r2SCAN ΔSCF on r2SCAN+rVV10 geometries gives a surface Hf atom (bonded to 6 O and H; 1.0 Å below the adsorbate-free surface's top heavy atom) beside reacted SiH3(NiPr2) (split into C6H16NSi (on Hf and O) and H (on Hf)) on bare monoclinic-phase HfO2 (001) substrate (coverage 0.95 per nm²) (remark: its lab check passed, but had no case like this; the surface is metastable, as it has a lower form; other products may be lower; less sure for a transition metal in a compound) a Hf 4f7/2 core-level shift with respect to the substrate line of -0.24 eV, an initial-state Hf 4f7/2 chemical shift referenced to the substrate signal of -0.29 eV and a final-state (screening) contribution to the Hf 4f7/2 binding energy shift from the substrate line of 0.05 eV.